| crystal | space group | case | functional | remark | result |
|---|---|---|---|---|---|
| YSc4InN6 | P3m1, no. 156 | - | DFT-LDA | doubtful: it includes the strain energy of another functional's geometry | E_form -1.9 eV/atom |
| ThCdNAs | R-3m, no. 166 | uniaxial strain ε = -0.75% along [11-20] | r²SCAN+rVV10 | - | volume 21 Å³ per atom |
| LaRh2PtB | P4/mmm, no. 123 | - | r²SCAN | - | electronic density of states near the Fermi level (within about 0.2 eV) 0.193 states/eV per atom; ħω_p (directional average) 2.545 eV; unscreened plasma energy in the basal plane 2.725 eV; c-axis unscreened plasma energy 2.142 eV; orientation-averaged ρλ product 51.39 10⁻¹⁶ Ω m²; basal-plane resistivity scaling figure of merit (ρ_0λ) 45.38 10⁻¹⁶ Ω m² |
| YScP2 | P4/mmm, no. 123 | - | vdW-DF3-opt1 | - | volume 20 Å³ per atom |